Computed values

bare Cu(111) slab, reaction HfI4 → HfI3* + I* at a full inhibitor layer of butylphosphonic acid (bound by BuPO3H2 → PC4H10O3* + ½ H2; 5.4 per nm²), 1.48 nm² supercell, gas pressure 10 Pa
functional: transition-state theory on optB88-vdW//r2SCAN+rVV10
remark: not checked against measurements; a higher saddle may lie on the way; a product has no bond to the surface, and might desorb; a surface atom is drawn up, over an unknown barrier; an inhibitor lifts off the surface, over an unknown barrier; an unconfirmed saddle; includes a rearrangement of the surface; the inhibitors move aside, over an unknown barrier; with estimated vibrations
log10 of the reverse rate constant in s⁻¹ (250 °C): 8.0